First-principles data

crystal & space group & system & theory & remark & result \\
\hline
(100)-oriented Ba3 In2 Pd7 surface & C2/m & t$_{film}$ = 4.7 Å & r2SCAN+SOC & doubtful: it includes the strain energy of another functional's geometry & surface energy γ 0.82 J m-2 \\
(010)-oriented F1 N5 Y6 surface & C2/m & t$_{film}$ = 15.5 Å & AM05 & - & work function Φ 2.12 eV \\
Ag5Cu4 & I4/mmm & - & BEEF-vdW & doubtful: it includes the strain energy of another functional's geometry & formation energy 0.07 eV atom⁻¹ \\
ZrSn2S2Se4 & Cm & - & r2SCAN+D3(BJ) & - & mean S–neighbor distance (3 nearest neighbors) 2.594 Å \\
Cd5ZnSe5Te & P1 & As substituting for Se (site 2 of 5), 1 in 10 & r2SCAN & - & calculated maximum bandgap in the neighbourhood of the Fermi energy 0.876 eV; calculated E$_{LUMO}$ − E$_{HOMO}$ 0.000 eV \\
NiAgCu5 & I4mm & (100) surface, 6.6 Å film & SevenNet-0 (machine-learned potential) & - & surface energy γ 1.45 J m-2 \\
T′-lanthanum cuprate & I4/mmm & Sb replacing Cu, sublattice concentration 1/5 & r2SCAN & doubtful: the average over energy may be far from the value at the Fermi level itself, and can even change the other way & N(E) within ~0.4 eV of E$_{F}$ 0.103 states/eV per atom \\
Re1 S3 Se3 W2 & Cm & - & LDA & - & calculated VBM–CBM gap 0.00 eV \\
MgScZr2C & P4/mmm & In substituting for Mg, 1 in 8 & LDA & - & N(E) within ~0.4 eV of E$_{F}$ 0.700 states/eV per atom \\
LaMnFeSi2 & I-4m2 & neutral Fe-on-Si antisite, 25-atom cell, from the pure elements & PBEsol & - & energy of formation 2.34 eV \\
Al3 Ru1 Sc2 & P6$_{3}$/mmc & - & r2SCAN & - & lattice constant a 5.276 Å; unit-cell parameter c 8.537 Å \\
Cu2 S4 V1 & - & As replacing S in a sheet, sublattice concentration 1/16 & vdW-DF-cx & doubtful & work function Φ 5.77 eV \\